Computed values

When C on Si's site near the interface of nitrided SiO2 on 4H-SiC(11-20) (2.3 Å into the 4H-SiC from interface 1) is calculated with HISS (remark: one site in one model; shallow levels aren't counted), the stable charge with the Fermi level at the VBM of 4H-SiC is 1 e and the stable charge with the Fermi level at the CBM of 4H-SiC is 0.00 e.